MgHg2PAs (P3m1) was studied in DFT-LDA, where its average DOS within approximately ±0.2 eV of the Fermi level equals 0.245 states/eV per atom, its Voigt–Reuss–Hill shear modulus equals 15.80 GPa, its E_VRH equals 44.15 GPa, its C11 equals 94.65 GPa, its C12 equals 79.29 GPa and its C13 equals 48.02 GPa. Within GFN1-xTB (tight binding), WZrS4 (P-6m2) (remark: doubtful: it relaxed to a cell whose proportions differ from the given one's by over 8%) is found to have an average DOS within approximately ±0.2 eV of the Fermi level of 0.184 states/eV per atom, a Voigt–Reuss–Hill shear modulus of 24.31 GPa, an E_VRH of 64.01 GPa, a C11 of 148.5 GPa, a C12 of 57.89 GPa and a C13 of 18.31 GPa. Within rSCAN, SrSnSe3 (P63/mmc) (in the unit cell of SrSnS3) is found to have an average DOS within approximately ±0.2 eV of the Fermi level of 0.376 states/eV per atom. Within rVV10, Al2B2N3P (P3m1) is found to have an average DOS within approximately ±0.2 eV of the Fermi level of 0.230 states/eV per atom. Within vdW-DF, La2CoHfO6 (P4/mmm) is found to have an average DOS within approximately ±0.2 eV of the Fermi level of 0.136 states/eV per atom and a spin polarisation of the electronic states near the Fermi level of 22.00 %. Within GGA-PBE, CoAu2Ag (Pmm2) ((001) plane strained biaxially by +0.5%) is found to have an average DOS within approximately ±0.2 eV of the Fermi level of 0.985 states/eV per atom, an average band velocity magnitude at E_F of 2.906 10⁵ m/s, a spin polarisation of the electronic states near the Fermi level of -67.70 %, a largest on-site spin moment of 1.838 Bohr magnetons, a strain energy per atom of 0.461 meV per atom and an average in-plane stress (σ_xx + σ_yy)/2 (tensile > 0) of 0.742 GPa. Within r²SCAN, TiLuO3 (P3m1) (under 5 GPa) is found to have an average DOS within approximately ±0.2 eV of the Fermi level of 0.374 states/eV per atom, a spin polarisation of the electronic states near the Fermi level of 100 % and a largest on-site spin moment of 0.910 Bohr magnetons. ZrCrN2 (P4/mmm) ((001) plane strained biaxially by +2.25%) was studied in DFT-LDA, where its average DOS within approximately ±0.2 eV of the Fermi level equals 0.368 states/eV per atom, its average band velocity magnitude at E_F equals 5.554 10⁵ m/s, its spin polarisation of the electronic states near the Fermi level equals 28.80 %, its largest on-site spin moment equals 2.938 Bohr magnetons, its strain energy per atom equals 19.25 meV per atom and its average in-plane stress (σ_xx + σ_yy)/2 (tensile > 0) equals 12.37 GPa. TiVO4 (Cmmm) ((001) plane strained biaxially by +3%) was studied in DFT-LDA (remark: doubtful: the average over energy may be far from the value at the Fermi level itself, and can even change the other way), where its average DOS within approximately ±0.2 eV of the Fermi level equals 0.461 states/eV per atom. ordered W0.5Mo0.5N (Pnnm) (+1.6% biaxial strain parallel to (001), zero out-of-plane strain) was studied in GGA-PBE, where its average DOS within approximately ±0.2 eV of the Fermi level equals 0.474 states/eV per atom and its average in-plane stress (σ_xx + σ_yy)/2 (tensile > 0) equals 13.32 GPa. Within TPSS, D022 TaPd3 (I4/mmm) is found to have an average DOS within approximately ±0.2 eV of the Fermi level of 0.358 states/eV per atom and an average band velocity magnitude at E_F of 5.319 10⁵ m/s. ReSTe (R3m) was studied in rev-vdW-DF2, where its average DOS within approximately ±0.2 eV of the Fermi level equals 0.780 states/eV per atom and its average band velocity magnitude at E_F equals 3.016 10⁵ m/s. Within GGA-PBEsol, AuBi3 (P4/mmm) (under 1 GPa) is found to have an average DOS within approximately ±0.2 eV of the Fermi level of 0.466 states/eV per atom and an average band velocity magnitude at E_F of 10.94 10⁵ m/s. Within GGA-PBE, WGe2 (I4/mmm) is found to have an average DOS within approximately ±0.2 eV of the Fermi level of 0.297 states/eV per atom and an average band velocity magnitude at E_F of 4.594 10⁵ m/s. LiDy4ReCd2 (R-3m) was studied in GGA-PBEsol (remark: doubtful), where its average DOS within approximately ±0.2 eV of the Fermi level equals 3.505 states/eV per atom. Mo4Te3 (R-3m) was studied in PBE+D3(BJ), where its average DOS within approximately ±0.2 eV of the Fermi level equals 0.793 states/eV per atom. Within DFT-LDA, ZrTiN2 (R-3m) is found to have an average DOS within approximately ±0.2 eV of the Fermi level of 0.375 states/eV per atom, an average band velocity magnitude at E_F of 7.056 10⁵ m/s and an energy per atom referenced to the C2/m structure of -11.85 meV per atom. Within r²SCAN, Ag2PdSn (Pm) is found to have an average DOS within approximately ±0.2 eV of the Fermi level of 0.354 states/eV per atom. CrB-type CuZr (uniaxial strain ε = +1% along [001]) was studied in vdW-DF-cx, where its average DOS within approximately ±0.2 eV of the Fermi level equals 0.937 states/eV per atom and its average band velocity magnitude at E_F equals 2.405 10⁵ m/s. AuAlI4 (R-3m) (under 1 GPa) was studied in r²SCAN+D3(BJ), where its average DOS within approximately ±0.2 eV of the Fermi level equals 0.768 states/eV per atom. L12 lanthanum tristannide was studied in r²SCAN (remark: doubtful), where its average DOS within approximately ±0.2 eV of the Fermi level equals 0.551 states/eV per atom and its average band velocity magnitude at E_F equals 6.051 10⁵ m/s. Within GGA-PBEsol, Fe2CoAl (P4/mmm) (strained +1.5% in shear between [110] and [001]) is found to have an average DOS within approximately ±0.2 eV of the Fermi level of 0.937 states/eV per atom, an average band velocity magnitude at E_F of 2.418 10⁵ m/s, a spin polarisation of the electronic states near the Fermi level of -60.08 %, a largest on-site spin moment of 1.942 Bohr magnetons, a strain energy per atom of 1.084 meV per atom and a shear stress component of 2.049 GPa. Within GGA-PBE, Sr2CoWS6 (Fm-3m) (at 2 GPa) (remark: doubtful) is found to have an average DOS within approximately ±0.2 eV of the Fermi level of 0.419 states/eV per atom and a spin polarisation of the electronic states near the Fermi level of 1.71 %. Within GGA-PBE, indium bismuthide (InBi) (F-43m) (remark: doubtful) is found to have an average DOS within approximately ±0.2 eV of the Fermi level of 0.091 states/eV per atom. RuCoAl (Cmcm) ((001) plane strained biaxially by +1%) was studied in GGA-PBEsol, where its average DOS within approximately ±0.2 eV of the Fermi level equals 0.933 states/eV per atom, its spin polarisation of the electronic states near the Fermi level equals -18.46 %, its largest on-site spin moment equals 1.535 Bohr magnetons, its strain energy per atom equals 2.903 meV per atom and its average in-plane stress (σ_xx + σ_yy)/2 (tensile > 0) equals 3.886 GPa. rutile niobium dioxide (P42/mnm) (under 6 GPa) was studied in AM05, where its average DOS within approximately ±0.2 eV of the Fermi level equals 0.476 states/eV per atom. Within DFT-LDA, WC-type zirconium monosulfide (remark: doubtful) is found to have an average DOS within approximately ±0.2 eV of the Fermi level of 0.130 states/eV per atom. platinum silicide (PtSi) (Pm-3m) was studied in GGA-PBE, where its average DOS within approximately ±0.2 eV of the Fermi level equals 0.353 states/eV per atom, its average band velocity magnitude at E_F equals 9.228 10⁵ m/s and its energy per atom referenced to the Pnma structure equals 457.8 meV per atom. Ni4Ge3Si3 (P-6m2) was studied in DFT-LDA, where its average DOS within approximately ±0.2 eV of the Fermi level equals 0.303 states/eV per atom. SnCdS2 (P4/mmm) was studied in GGA-PBEsol, where its average DOS within approximately ±0.2 eV of the Fermi level equals 0.186 states/eV per atom. Within PBE+rVV10L, PbSrCuO3 (Imm2) is found to have an average DOS within approximately ±0.2 eV of the Fermi level of 0.123 states/eV per atom. hcp Rh (P63/mmc) was studied in WC, where its average DOS within approximately ±0.2 eV of the Fermi level equals 1.594 states/eV per atom.